First-principles data

anatase (titanium dioxide), Zn_{Ti}, total spin moment of 1 μB in the -1 charge state and 0 μB in the -2 charge state | DD-r²SCAN (remark: one charge is never the lowest (negative U)) | mass-weighted displacement ΔQ between the charge states (-1/-2): 2.65 amu^½ Å | largest displacement of an atom between the charge states (-1/-2): 0.22 Å